1. GdV2Al20(1 1 0) slab (Fd-3m), terminated by a half layer of VAl, with 2 Al beneath: r²SCAN outward displacement of the outermost V atoms relative to the slab centre -0.02 angstrom, outward displacement of the outermost Al atoms relative to the slab centre -0.32 angstrom
2. V4Al23(10-10) slab (P63/mmc), V-terminated, with 4 Al and 2 Al beneath: r²SCAN outward displacement of the outermost V atoms relative to the slab centre -0.24 angstrom
3. LaPS (Pnma), (100) surface, ending in P over LaS: r²SCAN outward displacement of the outermost P atoms relative to the slab centre -0.10 angstrom
4. orthorhombic LaTiO3 (Pnma), (001) surface, ending in 2 O over O: r²SCAN outward displacement of the outermost O atoms relative to the slab centre -0.28 angstrom
5. Sr4YIn5(1 1 0) slab (P4/mmm), Sr4YIn5-terminated, with Sr4YIn5 beneath: r²SCAN outward displacement of the outermost Sr atoms relative to the slab centre 0.12 angstrom, outward displacement of the outermost Y atoms relative to the slab centre -0.11 angstrom
6. La3Au4Zn4(0 0 1) slab (Immm), Au-terminated, with 2 Zn beneath: r²SCAN outward displacement of the outermost Au atoms relative to the slab centre -0.32 angstrom
7. TaV2B6(10-10) slab (P6/mmm), VB2-terminated, with TaB2 beneath: r²SCAN outward displacement of the outermost V atoms relative to the slab centre -0.16 angstrom, outward displacement of the outermost B atoms relative to the slab centre 0.02 angstrom
8. hexagonal diyttrium dioxide sulfide(10-10) slab, terminated by a half layer of S, with YO beneath: r²SCAN outward displacement of the outermost S atoms relative to the slab centre 0.06 angstrom
9. Sc4Pd2CuGa(0001) slab (R-3m), terminated by a half layer of Cu, with Sc beneath: r²SCAN outward displacement of the outermost Cu atoms relative to the slab centre -0.43 angstrom
10. orthorhombic copper metagermanate(0 0 1) slab (Pmma), O-terminated, with Ge and 2 O beneath: r2SCAN+rVV10 outward displacement of the outermost O atoms relative to the slab centre -0.04 angstrom
11. trirutile Cr2TeO6(0 0 1) slab, CrO2-terminated, with TeO2 beneath: r2SCAN+U outward displacement of the outermost O atoms relative to the slab centre -0.02 angstrom, outward displacement of the outermost Cr atoms relative to the slab centre -0.20 angstrom
12. hexagonal close-packed aluminium(10-11) slab, Al-terminated, with Al beneath: r²SCAN outward displacement of the outermost Al atoms relative to the slab centre 0.01 angstrom
13. SrHg3(10-10) slab (P63/mmc), terminated by 2 Hg, with Hg beneath: r²SCAN outward displacement of the outermost Hg atoms relative to the slab centre -0.03 angstrom
14. cadmium metagermanate ilmenite(0001) slab (R-3), Cd-terminated, with 3 O beneath: r²SCAN outward displacement of the outermost Cd atoms relative to the slab centre -0.41 angstrom
15. Ca5As4P4(1 1 0) slab (C2/m), P-terminated, with As beneath: r²SCAN outward displacement of the outermost P atoms relative to the slab centre -0.60 angstrom
16. ZrNiP2(1 1 2) slab (P4/nmm), P-terminated, with Zr beneath: r²SCAN outward displacement of the outermost P atoms relative to the slab centre 0.00 angstrom